First-principles data

With DFT (PBEsol), we obtain for the band of the scissor of NH2 bonded to Hf and Si (mixed with the scissor of NH2 bonded to Si; one mode per cell) at the reacting site after the step N-H* + HfCl4 → N-HfCl3* + HCl on β-Si3N4(10-10) with 4.5 NH2 and 4.5 NH per nm² (1.3 nm² cell) (remark: not checked against measurements; the product may have lower forms) an integrated IR absorption intensity per cell, polarised along the surface normal of 16 km/mol.

With r²SCAN+rVV10, we obtain for the band of the O-H stretch of OH bonded to Si (one mode per cell) at the reacting site before the step O-Ru(C5H5)* + HCOOH → O-Ru(O2CH)* + CpH (earlier: RuCp2 binds at O-H and loses Cp as CpH) on α-cristobalite SiO2(101) surface with 4.9 single silanol groups per nm² (simulation cell of 1.6 nm²) (remark: not checked against measurements) an integrated IR absorption intensity per cell, polarised along the surface normal of 3.6 km/mol.

With rev-vdW-DF2, we obtain for the band of the symmetric C-H stretch of CH3 bonded to Ga (2 modes per cell) at the reacting site before the step O-GaMe2* + H2O → O-GaMe(OH)* + CH4 (earlier: GaMe3 binds at O-H and loses Me as CH4) on amorphous InGaZnO4 surface with 6.9 OH groups per nm² (simulation cell of 1.2 nm²) (remark: not checked against measurements; one small patch, and a learned potential made the glass) an integrated IR absorption intensity per cell, polarised along the surface normal of 4.6 km/mol.

Calculations on the band of the skeletal bend at Ru bonded to C and 9 Ru (mixed with the skeletal bend at CH2 bonded to C and three Ru; antisymmetric Ru-C stretch of CH2 bonded to C and three Ru; one mode per cell) at the reacting site after the step ZnEt2 → ZnEt* + Et* on bare ruthenium (0001) substrate (simulation cell of 1.0 nm²) with DFT (PBEsol) (remark: not checked against measurements; the product may have lower forms) yield an integrated IR absorption intensity per cell, polarised along the surface normal of 0.0 km/mol.

Calculations on the band of the C-H stretch of CH2 bonded to Al and C (the lower in wavenumber of 2 such; one mode per cell) at the reacting site after the step O-H* + AlEt3 → O-AlEt2* + C2H6 on OH-covered monoclinic HfO2(-111) (2.3 terminal OH nm⁻², 2.3 bridging OH nm⁻²) (simulation cell of 1.3 nm²) with rev-vdW-DF2 (remark: not checked against measurements; the product may have lower forms) yield an integrated IR absorption intensity per cell, polarised along the surface normal of 17 km/mol.

With r²SCAN+rVV10, we obtain for the band of the rock of CH3 bonded to N (the highest in wavenumber of 3 such; one mode per cell) at the reacting site before the step SiMe3* → SiMe2* + Me* (earlier: SiMe3(NMe2) dissociates at its bond to NMe2) on bare aluminum (111) substrate (simulation cell of 1.1 nm²) (remark: not checked against measurements) an integrated IR absorption intensity per cell, polarised along the surface normal of 1.5 km/mol.

Calculations on the band of the rock of CH3 bonded to N (mixed with the antisymmetric N-C stretch of CH3 bonded to N; the lower in wavenumber of 2 such; 12 modes per cell) at the reacting site after the step Hf(NMe2)4 → Hf(NMe2)3* + NMe2* on clean AlN(10-10) (simulation cell of 0.9 nm²) with r²SCAN+rVV10 (remark: not checked against measurements; the product may have lower forms) yield an integrated IR absorption intensity per cell, polarised along the surface normal of 4.2 km/mol.

With DFT (PBEsol), we obtain for the band of the Si-Si stretch of SiH bonded to two Cl and Si (mixed with the motion of the slab's own bonds; symmetric Si-Cl stretch of Cl bonded to Si; one mode per cell) at the reacting site after the step SiHCl3(g) → SiHCl2* + Cl* (at two neighbouring top atoms (bare Si and bare Si)) on otherwise hydrogen-terminated Si(111) surface (simulation cell of 1.2 nm²) (remark: not checked against measurements; the product may have lower forms; less sure, as it couples to atoms that were held; rough, from few k-points) a sum of the two in-plane components of the infrared intensity per cell of 2.2 km/mol.

With DFT (PBEsol), we obtain for the band of the rock of CH3 bonded to N (the 3rd highest in wavenumber of 4 such; one mode per cell) at the reacting site after the step SiMe3(NMe2) → SiMe3* + NMe2* on p(2×2) buckled-dimer reconstruction of clean Ge(100) (simulation cell of 1.3 nm²) (remark: not checked against measurements; the product may have lower forms) an integrated IR absorption intensity per cell, polarised along the surface normal of 0.0 km/mol.

Calculations on the band of the rock of CH3 bonded to three Mo (the higher in wavenumber of 2 such; one mode per cell) at the reacting site after the step NMe2* → NMe* + CH3* (earlier: NMe2 is adsorbed alone) on bare molybdenum (110) substrate (simulation cell of 1.1 nm²) with DFT (PBEsol) (remark: not checked against measurements; the product may have lower forms) yield an integrated IR absorption intensity per cell, polarised along the surface normal of 0.0 km/mol.

With DFT (PBEsol), we obtain for the band of the rock of CH3 bonded to Si (mixed with the bend of OH bonded to two Al; 4 modes per cell) at the reacting site before the step O-H* + O-SiMe2(NMe2)* → (O)2SiMe2* + HNMe2 (earlier: SiMe2(NMe2)2 binds at O-H and loses NMe2 as HNMe2) on hydroxyl-terminated α-Al2O3(0001) (15.3 μ-OH/nm²) (simulation cell of 1.4 nm²) (remark: not checked against measurements) an integrated IR absorption intensity per cell, polarised along the surface normal of 17 km/mol.

Calculations on the band of the Si-Si stretch of SiH3 bonded to Si (mixed with the motion of the slab's own bonds; one mode per cell) at the reacting site after the step Si2H6(g) → Si2H5* + H* (at the two atoms of one dimer (bare Si and bare Si)) on clean 2×1-reconstructed Si0.5Ge0.5(001) surface (simulation cell of 2.5 nm²) with DFT (PBEsol) (remark: not checked against measurements; the product may have lower forms; rough, from few k-points) yield a sum of the two in-plane components of the infrared intensity per cell of 0.4 km/mol.